Calculated properties

Formula, Space group, System, Theory, ΔH_f [eV/atom]
cubic AuBaCsPt, F-43m, -, r2SCAN, -0.42
tetragonal Be4Ni5P, P4/m, -, r2SCAN, -0.40
orthorhombic As2CaO6, Fddd, no spin, r2SCAN+rVV10, -1.94
cubic BeTa, Pm-3m, -, PBE, 0.11